Calculated properties

With r²SCAN, we obtain for Sr2Cu3O4Br2 (I4/mmm) (+1% uniaxial strain along [001]) a net spin moment of 0.09 Bohr magnetons per atom.